First-principles data

When C_i in quartz (silicon dioxide) (space group P3221) (charge +1, spin 1/2, about C1 symmetry, nucleus: O with 2 Si at 1.58 to 1.64 Å, 3.03 Å from the atom with the most spin) is calculated with PBEsol on HSE06 geometries (remark: a lower, rearranged state exists), the isotropic ¹⁷O hyperfine coupling a is -9.57 MHz, the axial ¹⁷O hyperfine coupling b (A∥ = a + 2b) is -4.89 MHz, the quadrupole coupling eQVzz/h of ¹⁷O is -5.09 MHz and the net spin on the atom (in its Voronoi cell) is 0.027 electrons.

We ran r2SCAN on HSE06 geometries on In_Hf in monoclinic hafnia (space group P21/c) (charge 0, spin 1/2, about C1 symmetry, nucleus: O with 2 Hf at 2.07 to 2.11 Å, 1 O at 2.33 Å and 1 In at 2.49 Å, with the most spin) (remark: a lower, rearranged state exists; in a test radical the isotropic part was over 25% off the all-electron value) and found that its isotropic ¹⁷O hyperfine coupling a is -78.3 MHz and its axial ¹⁷O hyperfine coupling b (A∥ = a + 2b) is -88.6 MHz.

When the V_O–V_O pair in sapphire (aluminum oxide) (charge +1, spin 1/2, about Ci symmetry, nucleus: O with 4 Al at 1.85 to 2.00 Å, 1.95 Å from the atom with the most spin, mean of 2 alike) is calculated with r2SCAN on HSE06 geometries (remark: in a test radical the isotropic part was over 25% off the all-electron value), the isotropic ¹⁷O hyperfine coupling a is -24.5 MHz and the axial ¹⁷O hyperfine coupling b (A∥ = a + 2b) is -3.87 MHz.